Simulation summary

[SevenNet-0 (machine-learned potential)] Zr5Ni2 intermetallic (C2/c) (remark: without LO-TO splitting): highest optical phonon frequency at Γ = 221 cm-1
[HSE12] SrAu6Ga4 (P-6m2), Sn substituting for Ga (9-fold site), 1 in 12: average DOS within approximately ±0.4 eV of the Fermi level = 0.272 states/eV per atom
[optPBE-vdW] Ga8PAs4Sb3 (Cm), neutral antisite Sb on the Ga sublattice (site 5 of 8), 32-atom cell (remark: doubtful): total spin moment m_s of the cell = 0.196 μ_B, maximum site-projected spin moment = 0.032 μ_B
[PBEsol] RbSbS2 (P-1), Pb substitutional on Sb (site 2 of 2), 25% Pb: theoretical largest gap near E_F = 1.408 eV, theoretical electronic gap between occupied and empty levels = 0.000 eV
[HSE06] ScWCr4 intermetallic (F-43m), neutral antisite Sc on the Cr sublattice, 24-atom cell: average DOS within approximately ±0.4 eV of the Fermi level = 0.373 states/eV per atom
[r2SCAN] ditungsten nitride (P63/mmc), neutral W vacancy, 24-atom cell: average outward displacement of the defect's nearest neighbors = 0.064 Å, max. displacement of host atoms = 0.149 Å
[r²SCAN+rVV10+SOC] SnAsTe3 (R3m), 2D sheet, 1 layer (remark: doubtful: it includes the strain energy of another functional's geometry): heat of formation = -0.03 eV/atom
[r2SCAN] Y2CuSe (Cmcm), (100) surface, 11.6 Å film: work function = 2.80 eV
[PBEsol+DMFT] sodium rhodium selenide (NaRhSe2) (R-3m): largest paramagnetic-state d-shell local moment at long times = 0.016 μ_B, maximum instantaneous local moment of a d shell = 1.162 μ_B
[HSE06] HgCu2GeS3Se(010) surface (Cm), 3.9 Å film: γ_surf = 0.38 J/m²
[LDA] Hf2Se, (0001) film, about 12 Å thick, with Zr for the outermost Hf: average DOS within approximately ±0.2 eV of the Fermi level = 1.210 states/eV per atom
[HISS] PtMn (P4/mmm), W substituting for Pt, 1 in 16 (remark: doubtful: the run may have ended in a false, metastable or unconverged electronic or spin state): average DOS within approximately ±0.4 eV of the Fermi level = 0.290 states/eV per atom, maximum site-projected spin moment = 4.345 μ_B
[r2SCAN] AlGa5N3As3 (P31m), Sn substitutional on As (next to 1 Al and 3 Ga), 1 in 9: volume change per atom = 1.113 %
[PBEsol] thallium titanium oxide (Tl2TiO3) (Pnma), (100)-oriented surface, 6.3 Å film: valence band maximum below the vacuum level = 5.19 eV
[HSE06] beta′-Mg9Si5, Mo substitutional on Mg (11-fold site), 1 in 18: ΔE_sub = 1.82 eV
[r²SCAN+rVV10] LaPd4Se2 (P42/mnm): average DOS within approximately ±0.4 eV of the Fermi level = 0.459 states/eV per atom
[r²SCAN+rVV10] zinc metatitanate(010) surface (Cmc21), 13.7 Å film: valence band maximum below the vacuum level = 6.50 eV
[HSE12s] yttrium ruthenium zinc carbide (YRu2Zn2C) (P4/mmm): elastic tensor component C33 = 242.0 GPa, elastic tensor component C44 = 65.84 GPa, ν_VRH = 0.266
[r2SCAN] Zn4Cd4SSe7 (Pm), Tl substitutional on Cd (site 4 of 4), 1 in 8: cell parameter a = 6.779 Å, lattice parameter b = 4.123 Å, c-axis length = 14.65 Å, average distance from the impurity site to the 4 nearest atoms = 2.816 Å, volume change per atom = 1.500 %
[HSE06] PtCs2Cl2Br2 (Pmm2), neutral Cl vacancy, 28-atom cell: theoretical largest gap near E_F = 2.195 eV, theoretical electronic gap between occupied and empty levels = 2.195 eV, total spin moment m_s of the cell = 1 μ_B, maximum site-projected spin moment = 0.552 μ_B
[GLLB-SC] ZrHfSi4C6 (Cm): m_e* = 0.35 mₑ
[PBEsol+DMFT] tantalum niobium iron boride (TaNbFe2B2) (Amm2), C substitutional on B (site 1 of 2), 1 in 10: largest paramagnetic-state d-shell local moment at long times = 1.828 μ_B, maximum instantaneous local moment of a d shell = 2.333 μ_B
[r2SCAN] InAl2 (P-3m1), Ge substituting for Al, 1 in 18 (remark: doubtful: the k-mesh, or the interpolation on it, may be too coarse): ΔE_sub = 0.29 eV
[AM05] SrAuBi intermetallic (F-43m), neutral Au vacancy, 24-atom cell: average DOS within approximately ±0.4 eV of the Fermi level = 0.219 states/eV per atom